DFT results

Sc₂Mn₂Ni₁₅ in R3̄m; r²SCAN; spontaneous magnetization: 0.75 T; spin polarization ratio at the Fermi level: -65 %
SrMgPdZn in R3m; r²SCAN; ε_2 at 3 eV excluding the intraband (Drude) term: 4.3; ε_2 at 5 eV excluding the intraband (Drude) term: 3.1
Re₃S₄Br in P2₁/c; r2SCAN shifted to the HSE06 gap; computed absorption onset relative to the band gap: 0.07 eV; energy at which direct absorption first reaches 10 per micrometre: 3.00 eV; direct-transition absorption coefficient α(589 nm): 0.00 per μm; theoretical maximum power conversion efficiency of a 0.5 μm thick solar cell from direct absorption: 11.0 %
C14 Laves phase SmRu₂; r²SCAN; ρλ figure of merit along the worst transport axis: 13.3 ×10⁻¹⁶ Ω m²